bare rutile GeO2(110), ordered monolayer of the amine C4H11N (R-NH2 → RNH2*, R = butyl), 4.2 molecules per nm², 3 per cell / BEEF-vdW on rev-vdW-DF2 geometries (remark: this kind of calculation missed its lab check; sensitive to the slab's thickness; such changes were mostly too negative; not every molecule is bonded to the surface) / coating-induced vacuum level shift without band bending: -2.88 eV
trimolybdenum silicide (Mo3Si) (No. 223), vanadium atom occupying a Si lattice site, chemical potentials bounded by the elemental phases or spontaneous vacancy formation, competing compounds not considered / optB86b-vdW on r²SCAN geometries (remark: not checked against measurements) / dissolution energy of V from bulk V (Mo-rich): 0.22 eV / dissolution energy of V from bulk V (Si-rich): 1.44 eV